CaAg2HfF8 in Pmmm, #47 by DFT-r2SCAN => average Ag Bader charge 0.81 e, average Ca Bader charge 1.70 e, average Hf Bader charge 2.94 e, average F Bader charge -0.78 e
SrYGa3 in Cmcm, #63 by DFT-r2SCAN => Y 4d electron count per atom (filled states) 1.9, Y 4d-band center vs. EF (occupied states) -1.89 eV, Ga 4s electron count per atom (filled states) 1.1, Ga 4s-band center vs. EF (occupied states) -6.61 eV, Ga 4p electron count per atom (filled states) 2.6, Ga 4p-band center vs. EF (occupied states) -2.31 eV
K3LaEr2S6 in C2/m, #12 by r2SCAN+rVV10 shifted to the HSE06 gap (remark: 4f levels left out) => lowest photon energy with direct absorption coefficient α_dir ≥ 1 μm⁻¹ 3.82 eV, calculated offset of the absorption onset above the band gap 0.48 eV, lowest photon energy with direct absorption coefficient α_dir ≥ 10 μm⁻¹ 3.99 eV, α_dir(589 nm) 0.00 per μm, ideal solar cell efficiency for a 0.5 μm thick absorber with direct absorption only 0.2 %
Ca2MgAsN in P4/mmm, #123 by DFT-r2SCAN => B0 74 GPa
K2SeCl2F4 in I4/mmm, #139 by r2SCAN shifted to the HSE06 gap => ordinary refractive index at 589 nm 1.68, c-axis refractive index at 589 nm 2.26
AuSn2Se in R-3m, #166 by r2SCAN+rVV10 => 11 component of the elastic stiffness tensor in Voigt notation 87.7 GPa, 12 component of the elastic stiffness tensor in Voigt notation 44.7 GPa, 13 component of the elastic stiffness tensor in Voigt notation 64.2 GPa, 33 component of the elastic stiffness tensor in Voigt notation 110 GPa, 44 component of the elastic stiffness tensor in Voigt notation 39.4 GPa, 14 component of the elastic stiffness tensor in Voigt notation 16.7 GPa
Mg3Pt2Ge3 in Cmcm by DFT-r2SCAN => volume per atom 18 Å^3/atom
Ca2Cu4SnAs3 in P-4m2, #115 by DFT-r2SCAN => ⟨V_Bader⟩(Ca) 14.0 Å³, ⟨V_Bader⟩(Cu) 15.2 Å³, ⟨V_Bader⟩(Sn) 23.1 Å³, ⟨V_Bader⟩(As) 23.9 Å³
ScPt2Au in I-4m2, #119 by DFT-r2SCAN => real relative permittivity (n² − k²) at 633 nm 15, imaginary permittivity ε″ at 633 nm 19
Ni5Ga3Si2 in Cmcm by DFT-r2SCAN => absorptive part of the interband relative permittivity at 3 eV 12, absorptive part of the interband relative permittivity at 5 eV 13
CaYPt in Pnma, #62 by DFT-r2SCAN => shear modulus of elasticity 17.4 GPa, Young's modulus E 47.7 GPa, lateral contraction ratio ν 0.37, mass density 6.88 g cm⁻³, bulk modulus (K) 59.6 GPa, universal elastic anisotropy index 0.18
La3AuN in P4/mbm, #127 by r2SCAN+rVV10 => absorptive part of the interband relative permittivity at 3 eV 6.0, absorptive part of the interband relative permittivity at 5 eV 7.0
indium(II) chloride (InCl2) in Pnna, #52 by r2SCAN+rVV10 => electron effective mass along b 0.92 m0, electron effective mass me* along the a direction 0.92 m0, me* along c 1.6 m0
Sc2Mn3Rh in P63/mmc, #194 by DFT-r2SCAN => fractional change in magnetic moment per fractional change in volume 0.98, bulk modulus (K) 91.1 GPa
TiZnSn in Amm2, #38 by DFT-r2SCAN => nearest-neighbour bond length d(Zn–Sn) 2.73 Å, nearest-neighbour bond length d(Ti–Sn) 2.76 Å, nearest-neighbour bond length d(Ti–Zn) 2.83 Å
LaAg2Zn in Fm-3m, #225 by DFT-r2SCAN => volume-normalised absorption cross-section of a small spherical particle in water over 400–700 nm 29 μm²/μm³, volume-normalised absorption cross-section of a small spherical particle in water over 700–1350 nm 4.8 μm²/μm³
Ca6Bi2AsP in P21/c, #14 by r2SCAN+rVV10 => hole effective mass at 2° from the normal to the ab plane 0.37 m0, b-axis hole effective mass 0.77 m0, hole effective mass at 2 degrees from the crystallographic a direction 1.5 m0
BaSrAg2S2F2 in P4mm by DFT-r2SCAN => DOS effective mass md* of the conduction band 0.41 m0, effective density of states in the conduction band at 300 K 6.6e+18 cm⁻³, energy separation to the next conduction band 1.53 eV, hole eff. mass 1.2 m0, hole DOS effective mass 3.5 m0, 300 K effective density of valence-band states NV 1.6e+20 cm⁻³
C20H13I in R-3, #148 by r2SCAN+rVV10 => electric field gradient Vzz at I 111 ×10²¹ V/m², EFG asymmetry (I) 0.00, I NQCC (absolute value) 1843 MHz, highest I NQR frequency 553 MHz
Bi2ZnB2O7 in Pba2 by DFT-r2SCAN => B 2p electron count per atom (filled states) 1.0, centre of gravity of the occupied B 2p states with respect to the top of the valence band -5.28 eV, O 2p electron count per atom (filled states) 5.0, centre of gravity of the occupied O 2p states with respect to the top of the valence band -3.07 eV
Li2ScPuO6 in R3 by r2SCAN shifted to the HSE06 gap => refractive index in the long-wavelength limit 2.29, electronic contribution to the dielectric constant 5.23, n(589 nm) 2.43, optical anisotropy Δn in the long-wavelength limit 0.019, birefringence at a wavelength of 589 nm 0.024, Abbe value 10
ZnSn2F6 in P21/c, #14 by DFT-r2SCAN => calculated electronic band gap 4.4 eV
Ba3BiPu2O9 in P-3m1, #164 by DFT-r2SCAN => 300 K effective density of valence-band states NV 5.2e+20 cm⁻³, energy separation to the next valence band of the same spin 0.10 eV, absolute VBM↑–VBM↓ separation 0.47 eV
SmPuSbI2 in P3m1, #156 by r2SCAN+rVV10 => volume per atom 36 Å^3/atom